DFT results

| crystal | space group | theory | result |
|---|---|---|---|
| Sr2RhF8 | C2/m | r²SCAN shifted to the HSE06 gap | b-axis refractive index at 589 nm 1.57; refractive index n for 589 nm light polarised at 39° to the c axis 1.60; RI at 589 nm (vibration direction 18° from a) 1.70 |
| UOTe | P4/nmm, no. 129 | r²SCAN | ρλ figure of merit along the worst transport axis 205 ×10⁻¹⁶ Ω m²; spin polarization of the current 35 % |